{"compound": "monoclinic NaYCl4", "space_group": "P2/c", "method": "PBE", "shear modulus [GPa]": 8, "Young's modulus [GPa]": 21}
{"compound": "monoclinic Mo3CrCo2B4", "space_group": "C2", "method": "r2SCAN", "shear modulus [GPa]": 192, "Young's modulus [GPa]": 472}
{"compound": "tetragonal AgZn2InTe4", "space_group": "I-42m", "method": "r2SCAN+rVV10", "shear modulus [GPa]": 18, "Young's modulus [GPa]": 49}
{"compound": "pyrite-type cobalt phosphosulphide", "method": "PBE", "shear modulus [GPa]": 127, "Young's modulus [GPa]": 299}
{"compound": "Bi3Fe5O12", "space_group": "Ia-3d", "method": "r2SCAN+U", "shear modulus [GPa]": 56, "Young's modulus [GPa]": 147}
{"compound": "VPdSi", "space_group": "Pnma", "method": "r2SCAN", "shear modulus [GPa]": 86, "Young's modulus [GPa]": 219}
{"compound": "hexagonal LiAuC2", "space_group": "P-6m2", "method": "r2SCAN", "shear modulus [GPa]": 26, "Young's modulus [GPa]": 67}
{"compound": "rhombohedral ScCrO2", "space_group": "R-3m", "method": "r2SCAN+U", "shear modulus [GPa]": 61, "Young's modulus [GPa]": 159}
{"compound": "La2Th4Pb2C", "space_group": "I4/mmm", "method": "r2SCAN+rVV10", "shear modulus [GPa]": 21, "Young's modulus [GPa]": 56}
{"compound": "MnAlSiO5", "space_group": "Pnnm", "method": "r2SCAN+U", "shear modulus [GPa]": 75, "Young's modulus [GPa]": 191}
{"compound": "cubic NaNiBO3", "space_group": "P213", "method": "r2SCAN+U", "shear modulus [GPa]": 31, "Young's modulus [GPa]": 80}
{"compound": "Li3P7", "space_group": "R3m", "method": "r2SCAN", "shear modulus [GPa]": 11, "Young's modulus [GPa]": 28}
{"compound": "TiSiP2N6", "space_group": "C2/c", "method": "r2SCAN", "shear modulus [GPa]": 160.8, "Young's modulus [GPa]": 395}
{"compound": "Mn3FeO7(OH)", "space_group": "Cm", "method": "r2SCAN", "shear modulus [GPa]": 130, "Young's modulus [GPa]": 322}
{"compound": "tetragonal Cs2Ti2BeAs4", "space_group": "P42/mcm", "method": "r2SCAN+rVV10", "shear modulus [GPa]": 19.9, "Young's modulus [GPa]": 50}
{"compound": "hexagonal LaNi3Be2", "space_group": "P6/mmm", "method": "r2SCAN", "shear modulus [GPa]": 64, "Young's modulus [GPa]": 164}
{"compound": "cubic Li2EuGe", "space_group": "Fm-3m", "method": "r2SCAN", "shear modulus [GPa]": 26.1, "Young's modulus [GPa]": 64}
{"compound": "SrMoO4", "space_group": "I41/amd", "method": "r2SCAN", "shear modulus [GPa]": 23, "Young's modulus [GPa]": 61, "experiment": "SrMoO4 (I41/a): shear modulus = 36.37 GPa (298 K, Hill average from single-crystal elastic constants, ultrasonic pulse), Young's modulus = 87 GPa"}
{"compound": "tetragonal VNi2Be", "space_group": "P4/mmm", "method": "r2SCAN", "shear modulus [GPa]": 115, "Young's modulus [GPa]": 292}
{"compound": "monoclinic YMgBC2", "space_group": "C2/m", "system": "spin polarization neglected", "method": "r2SCAN", "shear modulus [GPa]": 55, "Young's modulus [GPa]": 141}
{"compound": "monoclinic lithium aluminum tetrafluoride", "space_group": "P21/c", "method": "r2SCAN", "shear modulus [GPa]": 52.7, "Young's modulus [GPa]": 128}
{"compound": "orthorhombic NaCuSnS3", "space_group": "Cmcm", "method": "r2SCAN+rVV10", "shear modulus [GPa]": 16, "Young's modulus [GPa]": 44}
{"compound": "hexagonal AuScO2", "space_group": "P63/mmc", "method": "r2SCAN", "shear modulus [GPa]": 44, "Young's modulus [GPa]": 120}
{"compound": "hexagonal TaBeB", "space_group": "P-6m2", "method": "PBE", "shear modulus [GPa]": 226, "Young's modulus [GPa]": 518}